First-principles data

With r²SCAN+rVV10, we obtain for Fm-3m CaF2(111) on R-3m Ba3P2O8(0001) a work of separation of 0.272 J/m², a shortest distance across of 2.73 Å and an interface dipole of 0.466 eV.